LaFeCo (Imma, no. 74)
functional: r2SCAN
formation energy per atom: 0.1 eV/atom

SrMg5P4 (P-3m1)
functional: r2SCAN+rVV10
formation energy per atom: -1.0 eV/atom

Pt2S3 (Pmmn, no. 59)
functional: rev-vdW-DF2
cell volume per atom: 21 Å³ per atom

α-Li3AlH6, (11-20) facet
functional: r2SCAN
surface energy σ: 0.5 J/m^2

Ba2MnO4 (Pnma, no. 62)
functional: r2SCAN
formation energy per atom: -2.6 eV/atom

ScAsO3 (R3m, no. 160)
functional: HSE06
net spin moment: 0.0 μB/atom

Tb2Se3 (Pnma)
functional: HSE06+D3
remark: 4f levels left out
calculated minimum direct band gap: 0.77 eV

Lu6Ni2Ga (Immm)
functional: r2SCAN
net spin moment: 0.0 μB/atom

Fe5Co6Si (Immm, no. 71)
functional: r2SCAN
calculated bandgap energy: 0.0 eV

rock-salt BaO (Fm-3m, no. 225)
functional: r2SCANh
net spin moment: 0.0 μB/atom

Mg3TeO6 (R-3)
functional: HSE06
calculated bandgap energy: 5.1 eV

SrPtGa (Pnma, no. 62), ISPIN = 1
functional: r2SCAN
modulus of elasticity in shear: 16.1 GPa
E-modulus: 45.1 GPa

MnAu7 (I4/mmm, no. 139)
functional: r2SCAN
calculated bandgap energy: 0.0 eV

La2Rh7 (R-3m, no. 166)
functional: r2SCAN
mass per unit volume: 10.34 g/cm³
energy relative to competing phases: 10 meV/atom
atomization energy per atom: 5.59 eV/atom
density of states at the Fermi level: 0.92 per eV per atom

YZr3N4 (R-3m)
functional: r2SCAN
K_0: 239 GPa

Y4NiMn3O12 (P-1, no. 2)
functional: r2SCAN
modulus of elasticity in shear: 80 GPa
E-modulus: 211 GPa

Ag2BeSiTe4 (I-4, no. 82)
functional: r2SCAN
net spin moment: 0.0 μB/atom

pyrophanite (MnTiO3) (R-3)
functional: HSE06, on the structure from r2SCAN+U, of the electrons alone, at long wavelengths
HSE06 refractive index: 2.248
birefringence at the HSE06 level: 0.175
experiment: refractive index 2.21 (at 589 nm, least principal value), size of the birefringence 0.27 (pyrophanite, at 589 nm)

modderite (CoAs)
functional: r2SCAN
mass per unit volume: 8.41 g/cm³
atomization energy per atom: 3.99 eV/atom
density of states at the Fermi level: 0.353 per eV per atom
experiment: density 8.22 g/cm³ (orthorhombic, 298 K)

24R-SiC
functional: r2SCAN+rVV10
modulus of elasticity in shear: 203 GPa
E-modulus: 470 GPa
experiment: SiC (6H, P63mc): shear modulus 194 GPa (ceramic, representative of fully dense polycrystal); SiC (phase not stated): Young's modulus 450 GPa (bulk form)

åkermanite-type Ba2CoGe2O7
functional: PBEsol+DMFT at 600 K, paramagnetic
largest instantaneous local magnetic moment along one axis from DMFT: 2.90 μB
maximum single-axis long-lived local moment of the paramagnetic phase from DMFT: 2.90 μB
paramagnetic DFT+DMFT gap: 3.34 eV

HfMn2Ga5 (I4/mmm, no. 139)
functional: r2SCAN
modulus of elasticity in shear: 69 GPa
E-modulus: 168 GPa

ScMoSi (P-62m, no. 189), (10-10) facet
functional: r2SCAN
surface energy σ: 2.1 J/m^2

BiSbSe3 (Pnma, no. 62)
functional: HSE06+D3
cell volume per atom: 26 Å³ per atom